Calculated properties

boron diffusion from below toward the Ru(10-10) surface, 1.4 B atoms/nm², from the lowest-energy site at a depth of 2.15–4.3 Å to the lowest-energy site within 2.15 Å below the surface by BEEF-vdW + harmonic transition-state theory on rescaled rev-vdW-DF2 geometries and vibrations (remark: not checked against measurements) → log₁₀(k/s⁻¹) at 200 °C -6.5, log₁₀(k/s⁻¹) at 300 °C -3.0, log₁₀(k/s⁻¹) at 400 °C -0.6